## Sr2PtGaN (space group P21/m)
r2SCAN results
remark: metallic, and in good metals electrons carry most of the heat
B/G ratio: 3.00
speed of longitudinal sound waves: 3.33 km s⁻¹
transverse elastic wave velocity v_t: 1.60 km s⁻¹
mean sound speed: 1.80 km s⁻¹
Debye temperature θ_D: 189 K
minimum phonon thermal conductivity: 0.45 W/mK

## CaAl2B28 (space group P1)
r2SCAN results
G: 198 GPa
tensile modulus: 442 GPa
negative ratio of transverse to axial strain: 0.12
volumetric mass density: 2.67 g/cm³
B: 192 GPa
universal anisotropy factor A_U: 0.14

## Pd2AuF8 (space group C2/m)
r²SCAN shifted to the HSE06 gap results
calculated absorption edge offset above E_g: 0.05 eV
photon energy hν at the 10 per micron onset of direct absorption: 2.14 eV
absorption coefficient at 589 nm from direct transitions: 0.00 per μm
ideal solar cell efficiency η (thickness L = 0.5 μm, direct absorption): 19.8 %

## VPt6In (space group P4/mmm)
r2SCAN results
average net Bader charge per V atom: 1.45 e
average net Bader charge per Pt atom: -0.43 e
average net Bader charge per In atom: 1.10 e

## barium chlorapatite (Ba5(PO4)3Cl)
r2SCAN results
avg. Bader vol. (Ba): 24.0 Å3
avg. Bader vol. (P): 2.9 Å3
avg. Bader vol. (O): 16.3 Å3
avg. Bader vol. (Cl): 28.3 Å3

## TaNb6Pd (space group I4/mmm)
r2SCAN results
imaginary part of the interband dielectric function at 3 eV: 13
imaginary part of the interband dielectric function at 5 eV: 15

## BaIn2O4 (space group P21/c)
r2SCAN results
energy separation between the two highest valence bands: 0.00 eV

## Rb3LiCu2F9 (space group P-3m1)
HSE06 results
calculated band gap E_g: 1.01 eV

## YAlTeO6 (space group P-31c)
r2SCAN results
V_zz at the Te nucleus: 2.42 ×10²¹ V/m²
η of the EFG at Te: 0.00
V_zz at the O nucleus: 10.1 ×10²¹ V/m²
η of the EFG at O: 0.50
magnitude of the O quadrupole coupling constant: 6.23 MHz
highest NQR transition frequency for O: 1.79 MHz

## BaGeIrO6 (space group P312)
r2SCAN results
G: 43.3 GPa
tensile modulus: 114 GPa
negative ratio of transverse to axial strain: 0.32
volumetric mass density: 6.30 g/cm³
B: 101 GPa
universal anisotropy factor A_U: 1.2

## PdPt3Al4 (space group R3)
r2SCAN results
volume-normalized absorption cross section of a small nanosphere in water (400–700 nm): 14 μm²/μm³
volume-normalized absorption cross section of a small nanosphere in water (700–1350 nm): 3.3 μm²/μm³

## NbCo (space group Pnma)
r2SCAN results
V_zz at the Nb nucleus: -5.14 ×10²¹ V/m²
η of the EFG at Nb: 0.36
magnitude of the Nb quadrupole coupling constant: 39.8 MHz
highest NQR transition frequency for Nb: 6.56 MHz
V_zz at the Co nucleus: 3.88 ×10²¹ V/m²
η of the EFG at Co: 0.41